First-principles data

According to optB88-vdW on rev-vdW-DF2 geometries, an ordered monolayer of the alcohol C10H5F17O (R-OH → RO* + H*, R = 1H,1H,2H,2H-perfluorodecyl, H* on a surface anion) on uncovered β-Ga2O3 (010) surface (2.91 molecules per square nanometre, with 2 in the computational cell) (remark: this kind of calculation missed its lab check; such changes were mostly too negative) has a work function change upon coating (vacuum level shift, no band bending) of -0.17 eV.
According to rev-vdW-DF2, an ordered monolayer of the carboxylic acid C13H10O2 (R-COOH → RCOO* + H*, R = biphenyl-4-yl, H* on a surface anion) on bare GaN(10-10) (3.04 molecules per nm², 1 per cell) (remark: this kind of calculation missed its lab check; such changes were mostly too negative) has a work function change upon coating (vacuum level shift, no band bending) of -1.52 eV.